Computed values

Calculations on Rb3TaTe4 (I-43m) with HSE03 yield a theoretical smallest direct gap of 1.892 eV and a hole mass (harmonic mean over directions) of 0.864 m_e.
With TASK, we obtain for GeFBr (C2/m, no. 12) a theoretical smallest direct gap of 4.098 eV.
With vdW-DF-cx, we obtain for Ruddlesden–Popper Sr3Ti2O7 (I4/mmm) (+1.5% biaxial strain in the (100) plane) a theoretical smallest direct gap of 2.228 eV.
With r²SCAN, we obtain for Te2Se (R3m, no. 160) ((0001) in-plane biaxial strain of +2.4%, no out-of-plane cell relaxation) a theoretical smallest direct gap of 0.883 eV.
With HSE06, we obtain for RbTlCu2H4 (F-43m, no. 216) (cell parameters taken from RbKCu2H4) a theoretical smallest direct gap of 2.383 eV.
Calculations on Ca2SbI (P3m1) with LDA yield a theoretical smallest direct gap of 1.959 eV.
With HSE06, we obtain for Mg3Nb2O8 (C2/m, no. 12) (uniaxial [100] strain of -2%) a theoretical smallest direct gap of 6.080 eV and a median energy of the optical transitions of 10.02 eV.
With HSE06+D3(BJ), we obtain for C10H6S2 (P-1, no. 2) (at 1 gigapascals) a theoretical smallest direct gap of 3.023 eV.
Calculations on C4Cl4S3 (P-1, no. 2) (at 3 gigapascals) with B3PW91 yield a theoretical smallest direct gap of 3.408 eV.
Calculations on C16H6Cl2N4 (P2_1/c, no. 14) (at 3 gigapascals) with r2SCAN+D4 yield a theoretical smallest direct gap of 1.608 eV.
Calculations on Ga4TeSe3 (Cm, no. 8) with LDA yield a theoretical smallest direct gap of 0.573 eV.
In experiments on unstrained BiFeO3 (perovskite, R3c), the ordered moment is 3.7 μB (for Fe, neutron diffraction). With HISS, we obtain for rhombohedral BiFeO3 ((11-20)-plane biaxial strain: +1%) a theoretical smallest direct gap of 4.319 eV and a largest spin moment on one atom of 4.144 μB.
With HSE06, we obtain for LiScRhSb (F-43m, no. 216) a theoretical smallest direct gap of 1.521 eV and a hole mass (harmonic mean over directions) of 0.293 m_e.
With GFN1-xTB (tight binding), we obtain for SnSi5N8 (I-4, no. 82) (cell parameters taken from GeSi5N8) a theoretical smallest direct gap of 3.111 eV.
Calculations on Cu2ZnCdGa2S6 (P1, no. 1) ((001)-plane biaxial strain: +2.4%) with BLYP+U yield a theoretical smallest direct gap of 0.705 eV.
With evGW@r2SCAN, we obtain for In4Al2P5As (P3m1, no. 156) (cell parameters taken from In4Ga2P5As) a theoretical smallest direct gap of 1.673 eV.
Calculations on MgSnC2N4 (R-3m, no. 166) with DD-r2SCANH yield a theoretical smallest direct gap of 3.377 eV.
Calculations on LiLa2AuO2Se2 (P-4m2, no. 115) with GW (G0W0 from HSE06) yield a theoretical smallest direct gap of 2.572 eV.
Calculations on RbPbCl3 (R-3) (+0.8% biaxial strain in the (11-20) plane) with r²SCAN yield a theoretical smallest direct gap of 4.236 eV.
Calculations on Ag2CuSbS4 (I-42m, no. 121) with HSE06 yield a theoretical smallest direct gap of 0.717 eV.
Calculations on Sr2CaMgCl8 (Cmmm) (+2% biaxial strain in the (100) plane) with mBJ yield a theoretical smallest direct gap of 6.605 eV.
With GW (G0W0 from r2SCAN), we obtain for Sr2Sc2Se5 (Ima2, no. 46) a theoretical smallest direct gap of 2.797 eV.
Calculations on NaMg2AlSeS3 (Cm) (-2% biaxial strain in the (010) plane) with HSE06 yield a theoretical smallest direct gap of 4.268 eV, an energy relative to the unstrained cell of 3.339 meV/atom and a mean in-plane stress, positive in tension of -1.044 GPa.
Calculations on Pb2Zn2STe3 (R3m, no. 160) with B1WC yield a theoretical smallest direct gap of 1.569 eV.